Calculated properties

Formula  Space group  System  Theory  Remark  Result
InSb2O4Br  P4/mmm  -  HSE12  -  median optical transition energy 6.857 eV
Cd<sub>2</sub>Zn<sub>3</sub>S<sub>3</sub>Se<sub>2</sub>  R3m  -  HSE06  -  average volume per atom 23 A^3/atom
V<sub>3</sub>Fe  Pm-3n  Fe-site Cr, 1 in 8  HSE12s  -  density of states within about 0.4 eV of the Fermi energy 0.603 states/eV per atom
ordered Ba<sub>0.5</sub>Sr<sub>0.5</sub>  -  (10-10) thin film, about 11 Å thick, with Eu for the outermost Ba  PBEsol  -  calculated E<sub>g</sub> 0.0 eV
Ba<sub>2</sub>Al  I4/mmm  Al-site Pb, 1 in 9  r2SCAN+SOC  -  density of states within about 0.4 eV of the Fermi energy 0.835 states/eV per atom
Ti<sub>3</sub>Nb<sub>2</sub>Al<sub>2</sub>C<sub>3</sub>  R-3m  neutral interstitial N, 40-atom cell, from the pure elements  rMS-RPBEl  doubtful: it includes the strain energy of another functional's geometry  formation enthalpy 0.1 eV
Pd<sub>2</sub>ZnIn<sub>2</sub>  P4/mbm  -  rev-vdW-DF2  -  density of states within about 0.2 eV of the Fermi energy 0.253 states/eV per atom
Mg<sub>6</sub>Ga<sub>5</sub>Al  Immm  -  PBEsol  without LO-TO splitting  maximum zone-center phonon frequency (no LO-TO splitting) 269 cm^-1
Pt<sub>4</sub>CuGa(100) surface  C2/m  16.5 Å film  r2SCAN+SOC  -  density of states within about 0.2 eV of the Fermi energy 0.611 states/eV per atom
CsRbAuCl  R3m  (11-20) surface, 14.4 Å film  r2SCAN  -  E<sub>vac</sub> − E<sub>CBM</sub> 1.6 eV
Nb3Rh  Pm-3n  Mo substituting for Rh, 1 in 8  SevenNet-0 (machine-learned potential)  -  substitutional energy 0.6 eV
Sr<sub>3</sub>Hf<sub>3</sub>HO<sub>8</sub>  I4/mcm  middle pair  HSE06  doubtful  total spin moment m<sub>s</sub> of the cell 0.500 Bohr magnetons; maximum atom-resolved spin moment 0.041 Bohr magnetons